First-principles data

Sc2ZrPd (P4/mmm) (+1% biaxial strain in the (001) plane) was studied in r2SCAN meta-GGA (remark: doubtful: the average over energy may be far from the value at the Fermi level itself, and can even change the other way), where its electronic density of states near the Fermi level (within about 0.2 eV) equals 1.062 states/eV per atom. BaPtCdGa₂ (I4̄m2) was studied in r2SCAN meta-GGA, where its electronic density of states near the Fermi level (within about 0.2 eV) equals 0.617 states/eV per atom. Within DFT (PBEsol), VSe (P63/mmc) (remark: not the ground state) is found to have an electronic density of states near the Fermi level (within about 0.2 eV) of 0.977 states/eV per atom, an average electron speed at the Fermi level of 2.249 10⁵ m/s, a spin polarization near EF of 44.27 % and a maximum local spin moment of 1.723 μB. Si7C (Pm) was studied in DFT-LDA, where its electronic density of states near the Fermi level (within about 0.2 eV) equals 0.079 states/eV per atom. Within r2SCAN+SOC, Sc₅Bi₄S (I4/mmm) (in the Sc₅Sb₄S lattice) is found to have an electronic density of states near the Fermi level (within about 0.2 eV) of 0.299 states/eV per atom. Within HISS, Ba₃BiAs₄ (Immm) (uniaxial strain ε = +0.75% along [001]) is found to have an electronic density of states near the Fermi level (within about 0.2 eV) of 0.190 states/eV per atom, a strain energy of 0.293 meV/atom and an applied uniaxial stress (σ > 0 for tension) of 0.386 GPa. Within WC, YPd₄Cu₂Si (R3̄m) (-0.75% (0001) biaxial strain) is found to have an electronic density of states near the Fermi level (within about 0.2 eV) of 0.461 states/eV per atom. NiSi (nickel monosilicide) (Pmmn) was studied in DFT (PBEsol), where its electronic density of states near the Fermi level (within about 0.2 eV) equals 0.277 states/eV per atom and its average electron speed at the Fermi level equals 5.871 10⁵ m/s. MoAg₄ (I4/mmm) was studied in PBEsol+D3(BJ)-ATM, where its electronic density of states near the Fermi level (within about 0.2 eV) equals 0.415 states/eV per atom. Pd2Te3 (R-3m) was studied in SG4, where its electronic density of states near the Fermi level (within about 0.2 eV) equals 0.402 states/eV per atom. Nb₂CSe₂ (R3̄m) (relaxed from R3̄m) was studied in DFT-LDA, where its electronic density of states near the Fermi level (within about 0.2 eV) equals 0.230 states/eV per atom. Fe₅Ir₄ (I4/mmm) was studied in DFT-LDA (remark: not the ground state), where its electronic density of states near the Fermi level (within about 0.2 eV) equals 1.403 states/eV per atom, its spin polarization near EF equals -0.25 % and its maximum local spin moment equals 1.604 μB. Within r2SCAN meta-GGA, YCu₃P₂ (P3̄m1) is found to have an electronic density of states near the Fermi level (within about 0.2 eV) of 0.065 states/eV per atom, a Hill-averaged shear modulus GH of 28.74 GPa, a Young's modulus E in the Hill approximation of 79.96 GPa, a c11 of 230.8 GPa, a c12 of 93.77 GPa and a c13 of 74.93 GPa. InGa₃As₂Bi₂ (Pmm2) was studied in N12, where its electronic density of states near the Fermi level (within about 0.2 eV) equals 0.070 states/eV per atom. Ru3Ir2Co2 (R-3m) was studied in r2SCAN+rVV10, where its electronic density of states near the Fermi level (within about 0.2 eV) equals 1.068 states/eV per atom, its spin polarization near EF equals -16.46 % and its maximum local spin moment equals 1.971 μB. NiCu₅Sn₂ (Pmm2) (in the AgCu₅Sn₂ lattice) was studied in r2SCAN meta-GGA, where its electronic density of states near the Fermi level (within about 0.2 eV) equals 0.378 states/eV per atom.